1. Si2H6* → SiH3SiH2* + H* on acac-precovered Ru(0001) (2.5 acac/nm²), 1.59 nm² cell, acac: acetylacetonate: rev-vdW-DF2 (remark: this method missed its lab check on clean surfaces' barriers; an adsorbate has partly split) reverse activation barrier from the separately adsorbed products 0.05 eV
2. the reaction SiH2I2* → SiHI2* + H* on Co/Si-terminated CoSi(100) precovered with 20.5 Co per nm², 1.17 nm² cell: optB88-vdW//rev-vdW-DF2 (remark: the same calculation in rev-vdW-DF2 missed its lab check on clean surfaces' barriers; an adsorbed state may be short-lived; the saddle is mainly another motion than the bond's breaking; further bonds break past the saddle) reverse activation barrier from the separately adsorbed products 1.65 eV
3. SiH3Cl* → SiH2Cl* + H* on a RuSi(110) slab (CsCl type, Ru/Si-terminated) with a preadsorbed Cl coverage of 7.2 nm⁻², 0.97 nm² cell: RPBE//rev-vdW-DF2 (remark: the surface itself rearranges; the layer rearranges into a higher form than its reference, and a lower one may exist) reverse activation barrier from the separately adsorbed products 0.49 eV, energy of the transition state relative to the gas-phase reactant 0.72 eV, energy of the transition state less that on the clean surface, both relative to the gas 1.27 eV
4. reaction SiH2I2* → SiHI2* + H* on Si-terminated Mo3Si(110) precovered with 3.0 CO per nm², 1.35 nm² cell: r2SCAN+rVV10//rev-vdW-DF2 (remark: the same calculation in rev-vdW-DF2 missed its lab check on clean surfaces' barriers) reverse activation barrier from the separately adsorbed products 0.36 eV, energy of the transition state relative to the gas-phase reactant -1.73 eV, energy of the transition state less that on the clean surface, both relative to the gas 0.09 eV